* SnGeSb4S8 (C2/m, #12): rVV10 mh* (harmonic average over directions) 0.337 m_0